* Co3PdSi4 (R3), neutral Pd-on-Si antisite (next to 6 Co, 1 Pd and 6 Si), 32-atom cell: r2SCAN (remark: doubtful: the average over energy may be far from the value at the Fermi level itself, and can even change the other way) density of states within about 0.4 eV of the Fermi energy 0.348 states/eV per atom
* InP (P63/mmc): LDA density of states within about 0.2 eV of the Fermi energy 0.385 states/eV per atom, average Fermi velocity 6.809 10⁵ m/s
* CdHgCl4 (C2/m): PBE+D3(BJ) electron effective mass 0.42 m_0
* (100)-oriented tetragonal rutile VO2 surface, t_film = 4.5 Å: PBEsol average nearest-neighbor distance ⟨d_NN⟩ 1.786 Å, vertical distance between the film's topmost and bottommost nuclei 4.134 Å, minimum nearest-neighbour distance 1.783 Å
* (100)-oriented orthorhombic PbGeSSe surface (Pmn21), t_film = 4.0 Å: revPBE (remark: doubtful: it includes the strain energy of another functional's geometry) surface energy per unit area 0.05 J m⁻²
* trigonal Sn8Ge4Pb3Si (P3m1): PET-OMAD-S (machine-learned potential) E_form 0.14 eV/atom
* magnesium oxide (MgO), (001) surface slab, ca. 8 Å thick, outermost magnesium exchanged for copper: PBE density of states within about 0.2 eV of the Fermi energy 0.513 states/eV per atom
* trigonal tin oxide (SnO2) (P3121), (10-10) face, t_film = 10.6 Å: PBE0@PBE ionization potential (IP) 9.41 eV; vs expt.: SnO2 (P42/mnm): ionisation energy 8.6 eV
* monoclinic intermetallic MoReNi4 (C2/m): PET-OMat-S (machine-learned potential) E_form -0.06 eV/atom
* monoclinic InBi2SbS6 (Cm): r2SCAN+D3(BJ) E_form -0.47 eV/atom
* Ge3C (P-3m1), As substituting for Ge (next to 4 Ge), 1 in 24: PBE+D3(BJ) density of states within about 0.4 eV of the Fermi energy 0.186 states/eV per atom
* bcc Fe (Im-3m): PBEsol net spin moment 2.10 μB/atom; vs expt.: saturation moment per atom 2.2 μB (bcc)
* B2 IrAl (Pm-3m), (110) surface, 8.5 Å film: PBEsol density of states within about 0.2 eV of the Fermi energy 0.410 states/eV per atom
* BaPtSb (P-6m2), (11-20) surface, 9.2 Å film: r2SCAN E_vac − E_F 3.52 eV
* hexagonal magnesium indium titanium nitride (MgIn2TiN4) (P-6m2): PBEsol unit cell dimension a 3.520 Å, unit-cell edge length c 9.830 Å, mass per unit volume 5.633 g/cm3, average nearest-neighbor distance ⟨d_NN⟩ 2.070 Å, average bond length from In to its 4 closest atoms 2.142 Å
* A15 Mo3Si (Pm-3n), neutral Mo vacancy, 32-atom cell: PBEsol density of states within about 0.4 eV of the Fermi energy 0.514 states/eV per atom
* rhombohedral ZnCd3SeTe3 (R3m): PW91 calculated maximum gap around the Fermi energy 0.376 eV, calculated HOMO-LUMO gap 0.376 eV
* monoclinic GaIn5PSbAs4 (Cm): WC E_form -0.17 eV/atom
* GaAlN2 (Pmc21), (010) surface, 16.3 Å film: PET-MAD-S 1.6 (machine-learned potential) surface energy per unit area 1.91 J m⁻²
* monoclinic ordered W0.8Mo0.2C (Cm): PBEsol density of states within about 0.4 eV of the Fermi energy 0.175 states/eV per atom
* Cd5S3SeTe (R3m), (11-20) surface, 4.2 Å film: PBEsol electron affinity 3.76 eV
* hexagonal titanium molybdenum nitride (TiMoN2) (P-6m2), neutral Ti vacancy (V_Ti), 36-atom supercell, referenced to the pure elements: r2SCAN (remark: doubtful: it includes the strain energy of another functional's geometry) defect formation energy 2.22 eV
* Ni9Al2Ge (P-3m1), (0001) surface, 6.1 Å film: PBEsol calculated bandgap energy 0.00 eV
* 1T-SnSe2, nanosheet, 2 layers thick: PBE+D3(BJ) average nearest-neighbor distance ⟨d_NN⟩ 2.729 Å, distance between the outermost atomic planes 9.191 Å, mean spacing of neighbouring layers 5.999 Å